{"formula": "gaseous Mo(OMe)3", "case": "name: trimethoxomolybdenum", "xc": "ωB97M-V//ωB97X-D3(BJ)", "Mo 4d AO contribution to the excess-electron MO (optimized anion) [%]": 56, "Mo 5s AO contribution to the excess-electron MO (optimized anion) [%]": 38, "rms radius of the added electron's orbital at the anion equilibrium geometry [Å]": 2.1}
{"formula": "gaseous MoCl3(OEt)", "case": "name: trichloro(ethoxo)molybdenum", "xc": "ωB97M-V//ωB97X-D3(BJ)", "Mo 4d AO contribution to the excess-electron MO (optimized anion) [%]": 68, "Cl 3p AO contribution to the excess-electron MO (optimized anion) [%]": 21, "O 2p AO contribution to the excess-electron MO (optimized anion) [%]": 5, "excess-electron orbital weight outside the occupied free-atom shells (relaxed anion) [%]": 5, "rms radius of the added electron's orbital at the anion equilibrium geometry [Å]": 1.6}
{"formula": "gaseous Mo(cod)(CO)", "case": "name: carbonyl(1,5-cyclooctadiene)molybdenum", "xc": "ωB97M-V//ωB97X-D3(BJ)", "Mo 4d AO contribution to the excess-electron MO (optimized anion) [%]": 77, "C 2p AO contribution to the excess-electron MO (optimized anion) [%]": 13, "rms radius of the added electron's orbital at the anion equilibrium geometry [Å]": 1.6}
{"formula": "gaseous MoBr2(CO)3", "case": "name: dibromotricarbonylmolybdenum", "xc": "ωB97M-V//ωB97X-D3(BJ)", "Mo 4d AO contribution to the excess-electron MO (optimized anion) [%]": 52, "Br 4p AO contribution to the excess-electron MO (optimized anion) [%]": 24, "O 2p AO contribution to the excess-electron MO (optimized anion) [%]": 11, "C 2p AO contribution to the excess-electron MO (optimized anion) [%]": 9, "rms radius of the added electron's orbital at the anion equilibrium geometry [Å]": 2.0}
{"formula": "gaseous MoOCl(NEtMe)", "case": "name: chloro(ethylmethylamido)oxomolybdenum", "xc": "ωB97M-V//ωB97X-D3(BJ)", "Mo 4d AO contribution to the excess-electron MO (optimized anion) [%]": 72, "Mo 5s AO contribution to the excess-electron MO (optimized anion) [%]": 22, "rms radius of the added electron's orbital at the anion equilibrium geometry [Å]": 1.6}
{"formula": "gaseous MoCl3(OMe)", "case": "name: trichloro(methoxo)molybdenum", "xc": "ωB97M-V//ωB97X-D3(BJ)", "Mo 4d AO contribution to the excess-electron MO (optimized anion) [%]": 68, "Cl 3p AO contribution to the excess-electron MO (optimized anion) [%]": 22, "O 2p AO contribution to the excess-electron MO (optimized anion) [%]": 4, "excess-electron orbital weight outside the occupied free-atom shells (relaxed anion) [%]": 5, "rms radius of the added electron's orbital at the anion equilibrium geometry [Å]": 1.6}
{"formula": "gaseous Mo(EtCp)2H", "case": "name: bis(ethylcyclopentadienyl)hydridomolybdenum", "xc": "ωB97M-V//ωB97X-D3(BJ)", "Mo 4d AO contribution to the excess-electron MO (optimized anion) [%]": 77, "C 2p AO contribution to the excess-electron MO (optimized anion) [%]": 14, "Mo 5s AO contribution to the excess-electron MO (optimized anion) [%]": 5, "rms radius of the added electron's orbital at the anion equilibrium geometry [Å]": 1.7}